{"compound": "a single Ru adatom on TiN(111), with a full layer of F in the places of the next N", "system": "including any reaction with the surface", "method": "RPBE", "remark": "the same calculation in r2SCAN+rVV10 missed its lab check; it reacts with the surface, and a lower structure may well be missing; an idealized termination", "energy gain on adsorption of an isolated atom, E(slab) + E(free atom) − E(adatom/slab) [eV]": 1.93}
{"compound": "an isolated pair of neutral He and B atoms", "system": "lowest electronic state found, the interaction energy over the bare nuclei's repulsion", "method": "scalar-relativistic r2SCAN", "remark": "not checked against measurements", "screening function χ at an internuclear separation of 1.2 Å": 0.0175, "screening function χ at an internuclear separation of 1.3 Å": 0.0148, "screening function χ at an internuclear separation of 1.4 Å": 0.0126, "screening function χ at an internuclear separation of 1.5 Å": 0.0106, "screening function χ at an internuclear separation of 1.6 Å": 0.00880, "screening function χ at an internuclear separation of 1.8 Å": 0.00584}
{"compound": "gaseous Y(SiH3)Cl2", "system": "name: dichloro(silyl)yttrium", "method": "binary-encounter-Bethe (BEB) theory on Hartree-Fock orbitals with an ωB97M-V threshold", "remark": "not checked against measurements; Hartree-Fock's electronic state may differ from DFT's", "peak electron-impact TICS [Å²]": 15.0, "electron ionization (EI) cross-section peak energy [eV]": 64}
{"compound": "short-circuited TiN(111)/Hf0.5Zr0.5O2(001)/TiN(111) capacitor with a polar Pca2_1 film and Ti-terminated electrodes", "system": "8 cation planes thick, ordered alloy, rock-salt TiN strained to fit the film, abrupt single-domain model, polarization counted from cubic fluorite, with 1/2 O removed for each outermost cation at its top interface, polarized toward the top interface", "method": "PBEsol on r2SCAN+rVV10 geometries", "remark": "not checked against measurements; the film became distorted at an interface; the reference film became distorted at an interface; includes any change in the interface's reconstruction", "reduction energy of the stoichiometric interface (relative to O2 at 0 K, uncorrected) [eV per O removed]": 5.28}
{"compound": "H-covered Si(001)-2×1", "system": "reaction GeH2(g) + H* → GeH3* (insertion in a surface bond) at a surface Ge atom next to Si, 2.36 nm² cell", "method": "r2SCAN+rVV10", "change in activation energy on including ZPE, with the adsorbed state as the initial state [eV]": -0.03, "zero-point energy correction to the transition-state energy relative to the separated reactants [eV]": 0.06, "zero-point vibrational contribution to ΔE_ads in the pre-reaction state [eV]": 0.09, "ZPE correction to the reaction energy, separated reactants → product [eV]": 0.14}
{"compound": "single gas-phase pair of neutral As and Hf atoms", "system": "lowest electronic state found, relative to the separate atoms", "method": "scalar-relativistic PBE0", "remark": "not checked against measurements", "interaction potential at an internuclear distance of 0.35 Å [eV]": 8225.1, "interaction potential at an internuclear distance of 0.4 Å [eV]": 5563.6, "interaction potential at an internuclear distance of 0.45 Å [eV]": 3902.3, "interaction potential at an internuclear distance of 0.5 Å [eV]": 2807.2, "interaction potential at an internuclear distance of 0.6 Å [eV]": 1492.2, "interaction potential at an internuclear distance of 0.7 Å [eV]": 818.8}
{"compound": "amorphous Si42C10O64 cell representing H-free SiOC with 9 at.% C", "system": "reaction Si-O + H2 → Si-H + H-O of one molecule with one Si-O bond, at one 1.67 Å bond picked for a low transition state, with the attacked Si bonded to 4 O, and the leaving O to 2 Si at an angle of 158° to the bond, at the transition state", "method": "r2SCAN+rVV10", "remark": "the glass is a bond-switching model", "imaginary frequency (rest of the glass fixed) [cm^-1]": 920, "distance between the attacked Si and the leaving O [angstrom]": 2.04, "separation between the Si under attack and the incoming molecule's attacking H [angstrom]": 1.69, "H(attacking)–H(transferred) distance [angstrom]": 0.92, "distance between the leaving O and the transferred H [angstrom]": 1.33}
{"compound": "monoclinic ZrO2", "system": "(Cl_O + O_i) complex, charge -1, on the O site with 3 Zr at 2.05 to 2.16 Å, atom: Zr with 6 O at 2.07 to 2.19 Å and 1 Cl at 2.49 Å, 2.3 Å from the defect", "method": "r²SCAN", "ground-state q_Bader(Zr) [e]": 2.60, "change in Zr Bader charge relative to the perfect crystal [e]": -0.06}
{"compound": "gas-phase dissociative electron attachment e⁻ + C5F10O → i-C3F7⁻ + CF3CO", "system": "parent molecule: perfluoro(3-methyl-2-butanone)", "method": "r2SCAN-D4//ωB97X-D3(BJ)", "remark": "not checked against measurements", "minimum energy thermochemically required for the reaction at 0 K [eV]": 0.68}
{"compound": "hydroxylated α-Al2O3(0001), with 15.3 bridging OH per nm²", "system": "Al atom (in AlHO; bonded to O, and to 3 O of the surface) of the adsorbed product of the step (O)2AlMe* + H2O → (O)2Al(OH)* + CH4 (earlier: AlMe3 monomer binds at O-H and loses Me as CH4, then the grafted group loses Me as CH4 to another O-H), coverage 0.73 per nm²", "method": "HSE06 ΔSCF on r2SCAN+rVV10 geometries", "remark": "its lab check passed, but had no case like this; its calibration, in a metal, may not carry over; the product may have lower forms", "Al 2p3/2 BE (vs. E_vac of the adsorbate-free surface, one-point calibration to experiment) [eV]": 77.74}
{"compound": "a-InGaZnO (In:Ga:Zn = 5:1:3)", "system": "O atom (neighbours Zn at 1.98 Å (which has 4 O), Zn at 2.02 Å (5 O), In at 2.14 Å (6 O), In at 2.28 Å (5 O); 2.56 Å from the defect) at interstitial H (charge -1; as H on metal; nearest metals In at 1.8 Å, Zn at 1.9 Å, In at 2.7 Å, Zn at 2.8 Å and Zn at 3.6 Å)", "method": "r²SCAN", "remark": "such values missed their lab check; a learned potential made the glass; usually not the lowest form at this charge", "¹⁷O quadrupole coupling C_Q (eQV_zz/h) [MHz]": 1.70, "EFG tensor asymmetry": 0.24}
{"compound": "gaseous GeH2FCl⁺", "system": "doublet, cation of: chlorofluorogermane", "method": "ωB97X-D3(BJ)", "r(Ge-H) (center to ligand) [angstrom]": 1.517, "internuclear separation R(Ge–F) [angstrom]": 1.692, "internuclear separation R(Ge–Cl) [angstrom]": 2.377, "bond angle ∠(Cl–Ge–F) [°]": 99, "bond angle ∠(Cl–Ge–H) [°]": 97, "bond angle ∠(F–Ge–H) [°]": 113}